Computed values

Q: What does r2SCAN+SOC give for a substitutional Y impurity at the La site (next to 1 Bi, 3 Sb and 2 Te) in La₆BiSb₃Te₂ (space group P1̄) (1 in 18) (remark: doubtful: it includes the strain energy of another functional's geometry)?
A: The substitution energy E_sub is 0.48 eV.

Task: estimate the SG4 result for a substitutional N impurity at the S site in Y₆CuSe₃S₂ (space group C2/m) (1 in 8) (remark: doubtful: it includes the strain energy of another functional's geometry).
Answer: substitution energy E_sub 1.37 eV

Q: What does HSE06+D3(BJ) give for Ga substituting for Sn in HfSnS2Se2 (space group P-3m1) (1 in 4) (remark: doubtful: it includes the strain energy of another functional's geometry)?
A: The substitution energy E_sub is 0.79 eV.

Task: estimate the MACE-MPA-0 (machine-learned potential) result for a substitutional Bi impurity at the Si site in modified spinel dimagnesium silicate (1 in 4).
Answer: substitution energy E_sub 6.03 eV

Q: What does DFT (LDA) give for a substitutional Pb impurity at the Zn site in cubic zinc monosulfide (1 in 16) (remark: doubtful: it includes the strain energy of another functional's geometry)?
A: The substitution energy E_sub is 1.91 eV.

Task: estimate the r2SCAN+D3(BJ) result for a substitutional I impurity at the Te site (site 1 of 6) in In₃SbTe₆ (space group P2₁/m) (1 in 24).
Answer: substitution energy E_sub 0.04 eV

Task: estimate the DFT (r2SCAN) result for Te substituting for Sn in Sr2SnO4 (space group P42/ncm) (1 in 4) (remark: doubtful).
Answer: substitution energy E_sub 3.68 eV

Q: What does hybrid DFT (HSE06) give for Ge substituting for Tl in Li3Tl (space group Fm-3m) (1 in 8)?
A: The substitution energy E_sub is -0.33 eV.

Q: What does MACE-MPA-0 (machine-learned potential) give for a substitutional Ni impurity at the Mo site in rhombohedral molybdenum diboride (1 in 8)?
A: The substitution energy E_sub is 1.41 eV.

Q: What does TM give for a substitutional Si impurity at the Ga site in InGa₂As₂Sb (space group I4̄m2) (1 in 10) (remark: doubtful: it includes the strain energy of another functional's geometry)?
A: The substitution energy E_sub is 0.90 eV.

Task: estimate the BEEF-vdW result for a substitutional Ga impurity at the Si site (site 3 of 4) in Pt₃Ni₃Ge₂Si₄ (space group Pmm2) (1 in 16) (remark: doubtful: it includes the strain energy of another functional's geometry).
Answer: substitution energy E_sub -0.27 eV

Task: estimate the hybrid DFT (HSE06) result for a substitutional Al impurity at the Zn site in Mg₃Cd₂ZnS₆ (space group P3m1) (1 in 4) (remark: doubtful: it includes the strain energy of another functional's geometry).
Answer: substitution energy E_sub 0.89 eV

Task: estimate the DFT (r2SCAN) result for a substitutional Al impurity at the Sn site in AuSnAs (space group P3m1) (1 in 9) (remark: doubtful).
Answer: substitution energy E_sub -0.27 eV

Q: What does PET-OMat-S (machine-learned potential) give for a substitutional Sc impurity at the Ag site in tetragonal silver indium disulfide (1 in 8)?
A: The substitution energy E_sub is -1.88 eV.

Q: What does WC give for a substitutional Si impurity at the Ga site (4-fold site) in Ga₄AlN₃P₂ (space group C2) (1 in 12) (remark: doubtful: it includes the strain energy of another functional's geometry)?
A: The substitution energy E_sub is 0.43 eV.

Q: What does DFT (PBEsol) give for a substitutional Cu impurity at the Cr site in Ta₂CrC₃ (space group P3̄m1) (1 in 8)?
A: The substitution energy E_sub is 3.04 eV.